DFT results

Task: estimate the r²SCAN result for Mg3In3Sn2 in Pmmm.
Answer: ε′(633 nm) -32 and imaginary permittivity ε″ at 633 nm 23

Q: What does r²SCAN give for MgIn in R-3m?
A: The ε′(633 nm) is -9.2 and the imaginary permittivity ε″ at 633 nm is 19.

Task: estimate the r²SCAN result for Ti4CuInC2 in P-6m2.
Answer: ε′(633 nm) 5.5 and imaginary permittivity ε″ at 633 nm 15

Q: What does r2SCAN+rVV10 give for CaNiBi2 in P4/nmm?
A: The ε′(633 nm) is -7.8 and the imaginary permittivity ε″ at 633 nm is 8.6.